DFT results

r2SCAN+U+rVV10 predicts that CsRbCo2Cl6 in C2/c has an EFG tensor eigenvalue V_zz for Cs of 6.74 ×10²¹ V/m², an asymmetry parameter η of the Cs EFG tensor of 0.32, an absolute value of the nuclear quadrupole coupling constant of cesium of 0.559 MHz, a highest pure quadrupole resonance frequency of cesium of 0.119 MHz, an EFG tensor eigenvalue V_zz for Rb of 1.93 ×10²¹ V/m² and an asymmetry parameter η of the Rb EFG tensor of 0.43.
r2SCAN+U+rVV10 predicts that VF4 in C2/c has a V atomic magnetic moment μ(V) of 0.74 μ_B.
r2SCAN meta-GGA gives Fe15Pd in #221 a free-carrier plasma frequency of 5.65 eV, a v_F,rms of 4.75 ×10⁵ m/s, a λ × ρ_0 of 9.86 ×10⁻¹⁶ Ω m² and a current spin polarisation P of 52 %.
r2SCAN meta-GGA gives discandium trisulfide in #12 a 11 component of the elastic stiffness tensor in Voigt notation of 126 GPa, a 12 component of the elastic stiffness tensor in Voigt notation of 29.1 GPa, a 13 component of the elastic stiffness tensor in Voigt notation of 32.6 GPa, a 22 component of the elastic stiffness tensor in Voigt notation of 131 GPa, a 23 component of the elastic stiffness tensor in Voigt notation of 33.5 GPa and a 33 component of the elastic stiffness tensor in Voigt notation of 107 GPa.